Relaxed structures from a DFT study of the reaction CH3* → CH2* + H* on Si-terminated tetragonal MoSi2(112) precovered with 6.5 CH3 per nm²

They can include metastable forms and reference structures, such as a clean host or a free molecule. Learned potentials proposed many of the starting structures, and made any amorphous part.

A slab (C8H24Mo24Si60), relaxed in rev-vdW-DF2 with the first 48 atoms held:
116
Lattice="12.8556 0 0 -3.222 9.6417 0 0 0 25" pbc="T T F"
Si 3.178 3.18 6
Si 9.606 3.18 6
Si -0.039 6.394 6
Si 6.389 6.394 6
Si 3.172 9.608 6
Si 9.6 9.608 6
Si 5.609 2.397 6.673
Si 12.036 2.397 6.673
Si 2.392 5.611 6.673
Si 8.82 5.611 6.673
Si -0.825 8.825 6.673
Si 5.603 8.825 6.673
Mo 1.581 1.583 7.321
Mo 8.009 1.583 7.321
Mo 4.793 4.797 7.321
Mo 11.22 4.797 7.321
Mo 1.576 8.011 7.321
Mo 8.004 8.011 7.321
Si 3.982 0.769 7.968
Si 10.41 0.769 7.968
Si 0.765 3.983 7.968
Si 7.193 3.983 7.968
Si 3.977 7.197 7.968
Si 10.404 7.197 7.968
Si 3.196 3.199 8.641
Si 9.624 3.199 8.641
Si -0.02 6.413 8.641
Si 6.407 6.413 8.641
Si 3.191 9.627 8.641
Si 9.619 9.627 8.641
Mo 5.597 2.385 9.289
Mo 12.024 2.385 9.289
Mo 2.38 5.599 9.289
Mo 8.808 5.599 9.289
Mo -0.836 8.813 9.289
Mo 5.591 8.813 9.289
Si 1.57 1.571 9.937
Si 7.997 1.571 9.937
Si 4.781 4.785 9.937
Si 11.209 4.785 9.937
Si 1.564 7.999 9.937
Si 7.992 7.999 9.937
Si 4 0.787 10.609
Si 10.428 0.787 10.609
Si 0.784 4.001 10.609
Si 7.212 4.001 10.609
Si 3.995 7.215 10.609
Si 10.423 7.215 10.609
Mo 9.611 3.21 11.231
Mo -0.031 6.41 11.245
Mo 6.397 6.403 11.207
Mo 3.199 3.206 11.252
Mo -3.213 9.62 11.344
Mo 3.194 9.62 11.251
Si 5.602 2.409 11.88
Si 12.045 2.405 11.89
Si 2.412 5.613 11.884
Si 8.834 5.574 11.868
Si -0.844 8.833 11.915
Si 5.619 8.791 11.901
Si 1.612 1.615 12.691
Si 7.994 1.571 12.717
Si 4.832 4.836 12.659
Si 11.175 4.78 12.749
Si 1.598 7.995 12.719
Si 7.947 8.087 12.662
Mo 4.033 0.793 13.108
Mo 10.421 0.832 13.107
Mo 0.799 4.02 13.11
Mo 7.193 4.006 13.142
Mo -2.385 7.23 13.225
Mo 4.019 7.223 13.165
Si 3.181 3.15 13.832
Si 9.462 3.186 13.84
Si 0.021 6.32 13.777
Si 3.155 9.606 13.827
Si 9.436 9.561 14.003
Si 8.265 6.138 14.127
Si 5.667 2.402 14.511
Si 11.755 2.855 14.473
Si 2.509 5.57 14.519
Si 5.936 6.137 14.522
Si -0.293 8.613 14.494
Si 5.529 9.037 14.493
H 10.533 6.859 15.31
C 9.499 6.453 15.557
C 0.289 0.308 15.836
H 1.03 1.118 15.905
H 9.703 5.489 16.045
H 9.075 7.177 16.268
H -2.527 9.06 16.332
H 12.233 0.614 16.367
C 5.656 2.231 16.416
C 11.748 3.196 16.361
C 2.291 5.547 16.427
C 5.847 5.746 16.394
C -0.026 8.509 16.387
C 5.56 9.233 16.394
H -1.304 4.273 16.491
H 1.046 8.294 16.533
H 8.676 0.668 16.606
H 4.937 5.173 16.618
H 5.232 1.258 16.704
H 6.715 5.146 16.706
H 1.224 5.49 16.687
H 6.683 2.309 16.806
H -0.128 2.981 16.811
H 6.531 8.91 16.801
H 10.971 2.625 16.893
H 5.056 3.025 16.881
H 2.784 4.659 16.853
H 2.728 6.444 16.89
H -0.608 7.717 16.886
H 4.75 8.688 16.902
H -0.247 9.474 16.866
H 5.814 6.666 16.994
